Calculated properties

We ran r²SCAN+D3(BJ) on the (010) surface of BaSe2 [C2/c] (12.0 Å film) and found that its electron affinity is 3.20 eV.
When the (0 0 1) surface of scheelite-type NaO4I (film 14.7 angstroms in thickness) is calculated with DFT (PBE), the electron affinity is 5.79 eV.
In experiments on MgO (rocksalt, Fm-3m), the electron affinity is 0.85 eV (300 K). When the (1 1 0) surface of rocksalt magnesium monoxide (film 18.0 angstroms in thickness) is calculated with DFT (PBE), the electron affinity is 2.53 eV.
When the (11-20) surface of F1 H2 La1 [#191] (film 4.1 angstroms in thickness) is calculated with PBE+D3(BJ), the electron affinity is 1.65 eV.
We ran PBE0+D4 on a two-dimensional structure of In4 S1 Se1 Te2 [#6] (1-layer) and found that its electron affinity is 3.68 eV.
When the (10-10) surface of Al5 Ga1 N6 [#157] (film 4.7 angstroms in thickness) is calculated with PBE0@PBE, the electron affinity is 2.82 eV.
We ran revPBE on the (100) surface of Mg2SnSiN4 [I-4] (11.8 Å film) and found that its electron affinity is 4.65 eV.
When a two-dimensional structure of Hg1 Se1 Sn1 Te1 [#160] (1-layer) is calculated with PBEsol+D3 (remark: doubtful), the electron affinity is 4.62 eV.